DFT results

clean Mo(110) surface, pinacolborane adsorbed, cell footprint 1.12 nm², gas pressure set to 10 Pa by transition-state theory on r²SCAN+rVV10 → base-10 logarithm of the equilibrium fractional coverage of the intact adsorbate at 250 °C, without reactions 0.0
cyclo[C(CHC)CHCHCHCH] adsorbed on Rh(111) precovered with 3.0 I per nm², 1.01 nm² surface supercell by RPBE//rev-vdW-DF2 (remark: the same calculation in rev-vdW-DF2 missed its lab check on clean surfaces) → formation energy referenced to gas-phase CH₄ and H₂ 9.39 eV, adsorption energy penalty vs. the clean surface (positive = weaker binding) 0.69 eV